First-principles data

## tetragonal Ag1 S1 Tl1 (space group P4/nmm)
HISS results
calculated band gap: 1.40 eV